Task: estimate the DFT (PBEsol) result for Al5Co2Ir2Rh (P4/mmm, #123).
Answer: transverse elastic wave velocity in the polycrystal 3.575 km/s and Debye temperature Θ_D from the average sound velocity 509.5 K

Task: estimate the DD-RSH-CAM result for Mg2Ta2O7 (Fd-3m).
Answer: calculated E_g (direct) 5.173 eV

Q: What does DFT-LDA give for MnSe (P63/mmc, #194)?
A: The largest atomic spin magnetic moment is 3.614 μB.

Task: estimate the HSEsol result for As4Pt4Y3 (Immm, #71) (in the unit cell of Y3Ni4As4).
Answer: calculated VBM–CBM gap 0.00 eV

Q: What does DFT (PBEsol) give for AsNiV (Pnma, #62) (+2% strain applied along the [100] axis)?
A: The density of electronic states g(E) within roughly 0.4 eV on either side of the Fermi level is 0.843 states/eV per atom, the elastic strain energy is 2.070 meV/atom and the uniaxial stress (+ tensile, − compressive) is 2.880 GPa.

Q: What does r²SCAN+D3(BJ) give for F (Fmmm) (at 6 GPa)?
A: The orientationally averaged effective hole mass (harmonic average) is 2.063 mₑ.

Q: What does DFT (r2SCAN) give for MnTiF6 (R-3)?
A: The net spin moment is 0.62 μB/atom.

Q: What does hybrid DFT (HSE06) give for WCo7 (Fm-3m) (+2% biaxial strain in the (001) plane)?
A: The net spin moment is 1.59 μB/atom.

Task: estimate the DFT (PBEsol) result for Co7Fe2Pt3 (Cm, #8).
Answer: lattice constant a 13.20 Å, lattice constant b 2.616 Å, c-axis length 8.286 Å, crystallographic density D_x 12.88 g/cc, mean nearest-neighbor separation 2.447 Å and cell angle beta (conventional cell) 90.01 °

Task: estimate the DFT (PBEsol) result for CoGaRuZr (P-42m, #111) (remark: doubtful).
Answer: largest atomic spin magnetic moment 0.248 μB

Q: What does hybrid DFT (HSE06) give for CoPd3Ru2 (R32, #155)?
A: The density of electronic states g(E) within roughly 0.2 eV on either side of the Fermi level is 0.488 states/eV per atom, the near-E_F spin polarization is -45.13 % and the largest atomic spin magnetic moment is 2.376 μB.

Task: estimate the PET-OMAD-S (machine-learned potential) result for GeSi3Sn6 (R3m, #160) (under biaxial strain of +1.5% in the (0001) plane).
Answer: elastic strain energy 3.602 meV/atom and mean in-plane stress (negative in compression) 1.305 GPa

Task: estimate the DFT (r2SCAN) result for Bi2O6U (P-3m1, #164) (under biaxial strain of +2% in the (0001) plane) (remark: without LO-TO splitting).
Answer: maximum zone-center phonon frequency (no LO-TO splitting) 647 cm⁻¹

Task: estimate the EAM (force field) result for Ti3Co5Al4 (Pmm2) (+4.5% biaxial strain in the (010) plane) (remark: doubtful: it relaxed to a cell whose proportions differ from the given one's by over 8%).
Answer: elastic strain energy 23.55 meV/atom and mean in-plane stress (negative in compression) 4.925 GPa

Q: What does rVV10 give for Cu3Nb2S8 (P-3m1, #164) (in the unit cell of Pd3Nb2S8)?
A: The density of electronic states g(E) within roughly 0.4 eV on either side of the Fermi level is 0.494 states/eV per atom, the near-E_F spin polarization is 2.15 % and the largest atomic spin magnetic moment is 0.195 μB.

Task: estimate the DFT-LDA result for RuIrCo (P3m1).
Answer: net spin moment 0.42 μB/atom

Q: What does r²SCAN+D3(BJ) give for C5H6IN3O2 (P212121, #19) (under 0.5 GPa) (remark: doubtful)?
A: The orientationally averaged effective hole mass (harmonic average) is 7.179 mₑ.

Task: estimate the DFT (PBEsol) result for MnP-type PW (Pnma, #62) (+5.4% shear deformation between [001] and [100]).
Answer: density of electronic states g(E) within roughly 0.2 eV on either side of the Fermi level 0.414 states/eV per atom, elastic strain energy 24.36 meV/atom and shear stress σ_s 9.865 GPa

Q: What does hybrid DFT (HSE06) give for Bi4SSe5 (C2/m, #12)?
A: The calculated VBM–CBM gap is 0.59 eV.

Task: estimate the BEEF-vdW result for Pt4NiAg (P4/mmm) (no spin) (remark: doubtful: it includes the strain energy of another functional's geometry).
Answer: total energy minus that of the run with ferromagnetic starting moments 90.30 meV per Ni atom

Task: estimate the SOGGA result for Ag2CuIn2Pt (P3m1, #156).
Answer: ΔE_f -0.12 eV/atom

Q: What does PET-OMAD-S (machine-learned potential) give for CdPd3 (Pm-3m, #221)?
A: The polycrystalline P-wave velocity is 4.231 km/s, the transverse elastic wave velocity in the polycrystal is 1.802 km/s and the Debye temperature Θ_D from the average sound velocity is 243.4 K.

Q: What does hybrid DFT (HSE06) give for Mg2PbZnTe4 (Pm)?
A: The calculated E_g (direct) is 2.117 eV.

Task: estimate the DFT (r2SCAN) result for CoCrFe6 (I4/mmm, #139) (remark: doubtful).
Answer: bulk modulus B 155 GPa

Q: What does rVV10 give for Li4H16As3PC4O12 (P1, #1) (remark: doubtful: the cell isn't fully relaxed)?
A: The volume per atom is 10.5 Å3/atom.

Task: estimate the DFT-LDA result for NiSi (Pmmn) (+3.6% shear strain between [100] and [001]).
Answer: calculated VBM–CBM gap 0.00 eV
Experiment gives unstrained NiSi (Pnma) a band gap of 0 eV (metallic, no gap).

Q: What does HLE17 give for C2Mg (P42/mnm, #136) (under biaxial strain of -1.5% in the (100) plane)?
A: The calculated E_g (direct) is 3.542 eV.

Task: estimate the DFT (PBEsol) result for HgSnS (P21/m).
Answer: volume per atom 26.1 Å3/atom

Q: What does vdW-DF2 give for ZrRu2N (P4/nmm)?
A: The volume per atom is 14.3 Å3/atom.

Q: What does OFR2 give for CoMn2TiO6 (R3)?
A: The net spin moment is 0.50 μB/atom.

Task: estimate the PBEsol+DMFT result for AgNiPd6 (P4/mmm, #123).
Answer: max. long-lived d moment (PM state) 0.863 μB and max. instantaneous d moment 1.049 μB

Task: estimate the r²SCAN-L result for Pt2SiSn (P21/m, #11) (in the unit cell of Pt2GaSi).
Answer: density of electronic states g(E) within roughly 0.2 eV on either side of the Fermi level 0.281 states/eV per atom